First-principles data

Within harmonic transition-state theory on optB88-vdW//rev-vdW-DF2, AlClI₂(ads) → AlClI(ads) + I(ads) on Al-terminated Al₃Ta(110) (remark: the same calculation in rev-vdW-DF2 missed its lab check on barriers) is found to have a lg(k_fwd/s⁻¹) at 200 °C of 8.8, a lg(k_fwd/s⁻¹) at 300 °C of 9.5, a lg(k_fwd/s⁻¹) at 400 °C of 10.0, a log10 of the reverse rate coefficient in s⁻¹ per surface site at 300 °C, for unit coverages of the reacting species of 11.7 and a reactive sticking coefficient at 300 °C (log10) of 0.0.
the loss of one Cl atom from adsorbed MoCl₅ to the Mo(110) surface, leaving MoCl₄* and Cl*, at a C₂H₅ precoverage of 3.6 per nm² (slab area 1.12 × 10⁻¹⁴ cm² per cell) was studied in harmonic transition-state theory on RPBE//rev-vdW-DF2 (remark: the layer rearranges into a higher form than its reference, and a lower one may exist; it may split as it lands; only an estimate, as no saddle converged; may be too fast, as any rise to the separated fragments isn't counted; further bonds break past the saddle), where its lg(k_fwd/s⁻¹) at 200 °C equals 9.2, its lg(k_fwd/s⁻¹) at 300 °C equals 9.8 and its lg(k_fwd/s⁻¹) at 400 °C equals 10.1.
Within harmonic transition-state theory on r2SCAN+rVV10//rev-vdW-DF2, the reaction Ir(cyclo[C(CH2)CHCHCHCH])(chd)* → Ir(chd)* + cyclo[C(CH2)CHCHCHCH]* on Ir(111) (chd: 1,3-cyclohexadiene) (remark: the same calculation in rev-vdW-DF2 missed its lab check on barriers) is found to have a lg(k_fwd/s⁻¹) at 200 °C of 9.9, a lg(k_fwd/s⁻¹) at 300 °C of 10.5, a lg(k_fwd/s⁻¹) at 400 °C of 11.0 and a log10 of the reverse rate coefficient in s⁻¹ per surface site at 300 °C, for unit coverages of the reacting species of 3.3.
the reaction Si2* → 2 Si* on Al-terminated γ-TiAl(110) was studied in harmonic transition-state theory on rev-vdW-DF2 (remark: this method missed its lab check on barriers; the saddle has no imaginary mode on a rigid slab), where its lg(k_fwd/s⁻¹) at 200 °C equals 7.6, its lg(k_fwd/s⁻¹) at 300 °C equals 8.6, its lg(k_fwd/s⁻¹) at 400 °C equals 9.3 and its log10 of the reverse rate coefficient in s⁻¹ per surface site at 300 °C, for unit coverages of the reacting species equals 12.2.
CH₃C(C)CC(CH₂)CH₂* → CH₃C(C)CC(CH)CH₂* + H* on Ru(101̄5) was studied in harmonic transition-state theory on rev-vdW-DF2 (remark: this method missed its lab check on barriers), where its lg(k_fwd/s⁻¹) at 200 °C equals 7.5, its lg(k_fwd/s⁻¹) at 300 °C equals 8.5, its lg(k_fwd/s⁻¹) at 400 °C equals 9.2 and its log10 of the reverse rate coefficient in s⁻¹ per surface site at 300 °C, for unit coverages of the reacting species equals 6.5.
the surface reaction pentane-2,4-dionate(a) → CH₃C(O)CHC(CH₂)O(a) + H(a) over Al/Sc-terminated Al₃Sc(111) (acac: acetylacetonate) was studied in harmonic transition-state theory on RPBE//rev-vdW-DF2, where its lg(k_fwd/s⁻¹) at 200 °C equals 2.4, its lg(k_fwd/s⁻¹) at 300 °C equals 4.2, its lg(k_fwd/s⁻¹) at 400 °C equals 5.4 and its log10 of the reverse rate coefficient in s⁻¹ per surface site at 300 °C, for unit coverages of the reacting species equals 5.2.
Within harmonic transition-state theory on r2SCAN+rVV10//rev-vdW-DF2, the reaction OH* → H* + O* on Pt(111) (remark: the same calculation in rev-vdW-DF2 missed its lab check on barriers) is found to have a lg(k_fwd/s⁻¹) at 200 °C of 3.2, a lg(k_fwd/s⁻¹) at 300 °C of 4.9, a lg(k_fwd/s⁻¹) at 400 °C of 6.1 and a log10 of the reverse rate coefficient in s⁻¹ per surface site at 300 °C, for unit coverages of the reacting species of 2.6.
CH₂CH* → CH₂* + CH* on the Si-terminated C49-TiSi₂(021) surface (a < c < b) was studied in harmonic transition-state theory on optB88-vdW//rev-vdW-DF2 (remark: the same calculation in rev-vdW-DF2 missed its lab check on barriers; the barrier may be too low, as DFT didn't follow the whole path), where its lg(k_fwd/s⁻¹) at 200 °C equals 4.3, its lg(k_fwd/s⁻¹) at 300 °C equals 5.8, its lg(k_fwd/s⁻¹) at 400 °C equals 6.9 and its log10 of the reverse rate coefficient in s⁻¹ per surface site at 300 °C, for unit coverages of the reacting species equals 2.5.
Within harmonic transition-state theory on optB88-vdW//rev-vdW-DF2, CH₃OH(ads) → CH₂OH(ads) + H(ads) on Si-terminated CoSi₂(111) (remark: the same calculation in rev-vdW-DF2 missed its lab check on barriers) is found to have a lg(k_fwd/s⁻¹) at 200 °C of -2.7, a lg(k_fwd/s⁻¹) at 300 °C of -0.2, a lg(k_fwd/s⁻¹) at 400 °C of 1.6, a log10 of the reverse rate coefficient in s⁻¹ per surface site at 300 °C, for unit coverages of the reacting species of 1.0 and a reactive sticking coefficient at 300 °C (log10) of -11.8.
Within harmonic transition-state theory on rev-vdW-DF2, the reaction NH3* + Cl* → NH2* + HCl* on Ni-terminated δ-Ni2Si(100) (axes b < a < c) (remark: this method missed its lab check on barriers) is found to have a log10 of the forward rate constant in s⁻¹ at 200 °C, per site at unit coverages of -1.3, a log10 of the forward rate constant in s⁻¹ at 300 °C, per site at unit coverages of 1.0, a log10 of the forward rate constant in s⁻¹ at 400 °C, per site at unit coverages of 2.6 and a log10 of the reverse rate coefficient in s⁻¹ per surface site at 300 °C, for unit coverages of the reacting species of 10.8.
Within harmonic transition-state theory on r2SCAN+rVV10//rev-vdW-DF2, the reaction Al(EtCp)(CH3)* → Al(CH3)* + (EtCp)* on Al/Ni-terminated NiAl(110) (remark: the same calculation in rev-vdW-DF2 missed its lab check on barriers) is found to have a lg(k_fwd/s⁻¹) at 200 °C of 9.4, a lg(k_fwd/s⁻¹) at 300 °C of 9.9, a lg(k_fwd/s⁻¹) at 400 °C of 10.2 and a log10 of the reverse rate coefficient in s⁻¹ per surface site at 300 °C, for unit coverages of the reacting species of 7.7.
the reaction Ta((CH3)3CN)(N(CH3)2)3* → Ta((CH3)3CN)(N(CH3)2)2* + N(CH3)2* on Si-terminated TaSi2(10-12) was studied in harmonic transition-state theory on r2SCAN+rVV10//rev-vdW-DF2 (remark: the same calculation in rev-vdW-DF2 missed its lab check on barriers), where its lg(k_fwd/s⁻¹) at 200 °C equals 6.9, its lg(k_fwd/s⁻¹) at 300 °C equals 7.9, its lg(k_fwd/s⁻¹) at 400 °C equals 8.6, its log10 of the reverse rate coefficient in s⁻¹ per surface site at 300 °C, for unit coverages of the reacting species equals -7.0 and its reactive sticking coefficient at 300 °C (log10) equals 0.0.
Within harmonic transition-state theory on rev-vdW-DF2, the reaction CH2NH* → CH2* + NH* on Ru/Si-terminated CsCl-type RuSi(110) (remark: this method missed its lab check on barriers) is found to have a lg(k_fwd/s⁻¹) at 200 °C of -1.0, a lg(k_fwd/s⁻¹) at 300 °C of 1.5, a lg(k_fwd/s⁻¹) at 400 °C of 3.4, a log10 of the reverse rate coefficient in s⁻¹ per surface site at 300 °C, for unit coverages of the reacting species of 0.6 and a reactive sticking coefficient at 300 °C (log10) of -6.0.
the dissociation step *CH₃C(C)CH → *CH₃CC + *CH on the (111) facet of Ni was studied in harmonic transition-state theory on optB88-vdW//rev-vdW-DF2 (remark: the same calculation in rev-vdW-DF2 missed its lab check on barriers), where its lg(k_fwd/s⁻¹) at 200 °C equals 3.0, its lg(k_fwd/s⁻¹) at 300 °C equals 4.8, its lg(k_fwd/s⁻¹) at 400 °C equals 6.1 and its log10 of the reverse rate coefficient in s⁻¹ per surface site at 300 °C, for unit coverages of the reacting species equals 4.1.
the reaction Al(CH3)3* → Al(CH3)2* + CH3* on Al-terminated θ-CuAl2(001) precovered with 1.6 dmap per nm² (1.83 nm² cell, dmap: 1-dimethylamino-2-propoxide) was studied in harmonic transition-state theory on RPBE//rev-vdW-DF2 (remark: the layer rearranges into a higher form than its reference, and a lower one may exist; may be too fast, as any rise to the separated fragments isn't counted; the reactant is unbound in this method, so this means little), where its lg(k_fwd/s⁻¹) at 200 °C equals 13.0, its lg(k_fwd/s⁻¹) at 300 °C equals 13.1 and its lg(k_fwd/s⁻¹) at 400 °C equals 13.1.
CH₃CHCH* → CH₃CCH* + H* on W(110) was studied in harmonic transition-state theory on rev-vdW-DF2 (remark: this method missed its lab check on barriers; the saddle is mainly another motion than the bond's breaking), where its lg(k_fwd/s⁻¹) at 200 °C equals 12.3, its lg(k_fwd/s⁻¹) at 300 °C equals 12.4, its lg(k_fwd/s⁻¹) at 400 °C equals 12.4 and its log10 of the reverse rate coefficient in s⁻¹ per surface site at 300 °C, for unit coverages of the reacting species equals -0.1.